Simulation summary

Task: estimate the B3LYP-D4/C-PCM with no outer waters result for [MoCl₅(H₂O)] (solvent: water) (octahedral, doublet).
Answer: O-H bond length of the most positive H 0.974 Å, zero-point energy 81.9 kJ/mol and coordination number of Mo 6

Q: What does r2SCAN give for Os_{Hf} in monoclinic HfO₂ (in its lowest form at each charge) (remark: the supercell may bias an open shell's anisotropy; not checked against measurements)?
A: The lowest principal value of the elastic dipole (positive if it expands the crystal) (charge 0) is -8.3 eV, the middle principal value of the elastic dipole (positive if it expands the crystal) (charge 0) is -0.3 eV and the highest principal value of the elastic dipole (positive if it expands the crystal) (charge 0) is 2.9 eV.

Task: estimate the transition-state theory on r²SCAN+rVV10 result for the reaction [C4H10O3P]H* + HfCl4 → [C4H10O3P]HfCl3* + HCl at a full inhibitor layer of butylphosphonic acid (bound by BuPO3H2 → PC4H10O3* + ½ H2; 5.7 per nm²) on bare Ru(0001) (1.57 nm² cell, gas at 10 Pa) (remark: not checked against measurements; a chelated product may be lower; a higher saddle may lie on the way; an unconfirmed saddle; the reference layer relaxed to a lower form; the separated products may be too high; with estimated vibrations).
Answer: log10 of the net rate per site in s⁻¹, ignoring competing reactions (150 °C) -18.0, log10 of the net rate per site in s⁻¹, ignoring competing reactions (250 °C) -14.2 and log10 of the net rate per site in s⁻¹, ignoring competing reactions (350 °C) -11.6

Q: What does transition-state theory on r²SCAN+rVV10 give for bis(tert-butylimido)bis(dimethylamido)molybdenum adsorbed on a full inhibitor layer of acetic acid (bound by AcOH + OH* → C2H3O2* + H2O; 3.4 per nm²), less one molecule per cell, on a-SiO₂ (4.1 OH/nm²) (1.45 nm² cell, gas at 10 Pa) (remark: not checked against measurements; one patch of a glass that a learned potential made; the slab has a lower form; with estimated vibrations)?
A: The log10 of the equilibrium fractional coverage by the intact molecule, ignoring reactions (250 °C) is -7.5.

Task: estimate the r2SCAN result for a Zn atom (bonded to 4 O at 1.90 to 2.22 Å) in amorphous InGaZnO4 of low density (4.75 g/cm³) (defect-free, quenched sample 5) (remark: such values missed their lab check; a learned potential made the glass; the sign means little, as η is near 1).
Answer: quadrupole coupling C_Q of ⁶⁷Zn 22.8 MHz and field-gradient asymmetry η 0.98

Task: estimate the HSE06 on r²SCAN geometries result for an O atom (neighbours Ga at 1.88 Å (which has 4 O), Ga at 2.08 Å (5 O), In at 2.22 Å (5 O), In at 2.35 Å (6 O); 2.41 Å from the defect) at an O vacancy (charge +1; the missing O was bonded to 1 In and 2 Ga; nearest metals Ga at 1.5 Å, Ga at 1.9 Å, In at 2.4 Å, Ga at 3.5 Å and Ga at 3.5 Å) in a-In-Ga-O (cation ratio In:Ga = 1:2) (remark: not checked against measurements; a learned potential made the glass; this form is never the stable one in HSE06).
Answer: isotropic ¹⁷O hyperfine coupling -39.0 MHz, principal ¹⁷O hyperfine value (smallest in size) -26.9 MHz, principal ¹⁷O hyperfine value (middle in size) -27.2 MHz and principal ¹⁷O hyperfine value (largest in size) -62.8 MHz

Task: estimate the HSE06 result for B on O's site in alpha-quartz GeO2 [P3121] (remark: the host's gap may be too narrow).
Answer: transition level above valence band (+3/+1) 2.84 eV, transition level below conduction band (+3/+1) 3.00 eV, transition level above valence band (+1/-1) 4.45 eV and transition level below conduction band (+1/-1) 1.39 eV

Q: What does r²SCAN+rVV10//rev-vdW-DF2 give for Mo(CH2CHCH2)Cp(CO)2 adsorbed on Mo(111) (remark: the same calculation in rev-vdW-DF2 missed its lab check; some starts fell apart, so it may be short-lived)?
A: The adsorption energy (negative if bound) is -4.52 eV and the formation energy (against Mo(s), CH4(g), H2O(g) and H2(g)) is 9.58 eV.

Q: What does r²SCAN ΔSCF on r²SCAN+rVV10 geometries give for a surface Ti atom (bonded to 5 N, and to F of the adsorbate; 0.2 Å above the adsorbate-free surface's top heavy atom) beside the adsorbed product of the step MoF6 → MoF5* + F* on TiN(100) (clean surface) (coverage 0.86 per nm²) (remark: its lab check passed, but had no case like this; the program warned about the relaxation's electronic state; may be in another magnetic state; its calibration, in a metal, may not carry over; the product may have lower forms; may include a change of magnetic state)?
A: The core-level Ti 2p3/2 binding energy (from the Fermi level, calibrated to one measured line) is 454.48 eV.

Q: What does HSE06 on r²SCAN geometries give for an H atom (of a hydroxyl; nearest O at 0.989 and 1.62 Å; its O has Zn at 1.99 Å (which has 5 O), Zn at 2.00 Å (5 O), Ga at 2.21 Å (5 O)) at interstitial H (charge -1; as a hydroxyl; nearest metals Zn at 2.4 Å, Zn at 2.4 Å, Zn at 2.6 Å, Ga at 2.7 Å and Ga at 2.8 Å) in amorphous 1:3:6 indium-gallium-zinc oxide (remark: such values missed their lab check, which had only other elements; a learned potential made the glass; metals trap two of the electrons, and in HSE06 such forms are almost never as stable as charge +1; includes a lasting rearrangement of the glass)?
A: The quadrupole coupling C_Q of ²H is 0.212 MHz and the field-gradient asymmetry η is 0.06.

Q: What does detailed balance with unit sticking on optB88-vdW//rev-vdW-DF2 give for Al(CH₃CH(CH₂)CH₃)2Br* on Al₃Sc(111) with mixed Al/Sc termination (remark: the same calculation in rev-vdW-DF2 missed its lab check on binding energies)?
A: The log10 of the desorption rate constant in s⁻¹ (200 °C) is -2.4, the log10 of the desorption rate constant in s⁻¹ (300 °C) is 1.3 and the log10 of the desorption rate constant in s⁻¹ (400 °C) is 3.9.

Q: What does transition-state theory on optB88-vdW//r²SCAN+rVV10 give for the reaction N-H* + MoO2Cl2 → N-MoO2Cl* + HCl at a full inhibitor layer of 2,2,6,6-tetramethyl-3,5-heptanedione (enol) (bound by Hthd + NH2* → C11H19O2* + NH3; 1.7 per nm²) on a-Si₃N₄ with 4.3 NH₂/nm² and 4.3 NH/nm² (1.16 nm² cell, gas at 10 Pa) (remark: not checked against measurements; from a constrained structure, not a true saddle; its edge-sharing tetrahedra may be unusually reactive; one patch of a glass that a learned potential made; the slab has a lower form; with estimated vibrations)?
A: The log10 of the net rate per site in s⁻¹, ignoring competing reactions (250 °C) is -12.8, the log10 of the net rate per site in s⁻¹, ignoring competing reactions (400 °C) is -10.0 and the log10 of the net rate per site in s⁻¹, ignoring competing reactions (550 °C) is -8.2.

Q: What does CCSD(T)//ωB97X-D3(BJ) give for the polar dissociation of an isolated TaF₂(OH) molecule to TaF(OH)⁺ and F⁻ by electron impact (remark: not checked against measurements)?
A: The thermochemical threshold energy at 0 K is 10.71 eV.

Q: What does PBEsol give for Lu₃BC₃ [Cmcm] (r2SCAN structure, axes a < b < c)?
A: The ballistic conductance per area (across the (111) plane) is 0.180 ×10¹⁵ S/m².

Q: What does rev-vdW-DF2 give for WOCl₂(ads) → WOCl(ads) + Cl(ads) on the W(110) surface?
A: The W-Cl distance in the transition state (breaking bond) is 2.79 Å, the magnitude of the transition state's imaginary frequency (rigid slab) is 80 cm-1, the net Bader charge on the adsorbate in the transition state is -1.06 e and the zero-point correction to the forward barrier is -0.01 eV.

Q: What does ωB97M-V without VV10//ωB97X-D3(BJ) give for gaseous Hf(tBu)Cl3 (name: (tert-butyl)trichlorohafnium) (remark: not checked against measurements)?
A: The mean static electronic polarizability is 19.5 Å³.

Q: What does r²SCAN on r²SCAN+rVV10 geometries give for a C atom (in C2F3O2; bonded to 2 O and C) of the adsorbed product of the step OH* + CF3COOH → O2CCF3* + H2O on surface-hydroxylated m-ZrO₂(1̄11) (4.5 OH_br/nm²) (coverage 0.75 per nm²) (remark: the product may have lower forms; less sure, as electrons probably drifted into a level that the hole pulls down)?
A: The Bader charge of C (with the core hole, counting its charge) is 0.58 e and the adsorbate's gain of Bader electrons with the core hole (which overstates the charge transfer) is 0.31.

Task: estimate the CCSD(T)//ωB97X-D3(BJ) result for the gas-phase ion-pair formation e⁻ + InMe2(OH) → InMe(OH)⁺ + CH3⁻ + e⁻ (remark: not checked against measurements).
Answer: thermochemical threshold energy at 0 K 9.28 eV

Q: What does r²SCAN+rVV10 give for (3-aminopropyl)triethoxysilane adsorbed on amorphous Al2O3 with 7.2 OH per nm² (coverage 0.45 per nm², intact) (remark: one small patch, and a learned potential made the glass; the surface is metastable, as it has a lower form)?
A: The net Bader charge on the adsorbate is 0.03 e and the vacuum level shift on adsorption is -0.54 eV.

Task: estimate the PBEsol result for Ga hopping between interstitial positions in 4H-SiC [P6₃mc] (path: the lowest for long-range travel within one plane, charge +1) (remark: a rival form or path lies close; not checked against measurements).
Answer: migration volume (positive if pressure raises the barrier) 1.9 Å³, slope of the migration barrier with tensile biaxial strain in the (001) plane -22 meV/%, slope of the migration barrier with tensile strain under uniaxial stress along [100] (minimum over orientations) -26 meV/% and slope of the migration barrier with tensile strain under uniaxial stress along [100] (maximum over orientations) 19 meV/%

Task: estimate the PBEsol on r²SCAN geometries result for Zn substituting for Ta in amorphous Ta₄N₅ (mean over sites) (remark: not checked against measurements; a learned potential made the glass).
Answer: substitution energy (against bulk Zn and bulk Ta) 2.15 eV